DFT results

| Compound | Space group | Theory | Mass density [g cm⁻³] | Formation energy with respect to competing phases [meV atom⁻¹] | Cohesion energy [eV/atom] | expt. |
|---|---|---|---|---|---|---|
| chalcopyrite CuAlSe2 | I-42d | r²SCAN+rVV10 | 4.83 | -35 | 4.06 | density 4.7 g/cm³ (chalcopyrite) |